DFT results

1. In3NAsSb (Imm2), Al substituting for In (site 1 of 3), 1 in 15: r2SCAN meta-GGA substitution energy -1.0 eV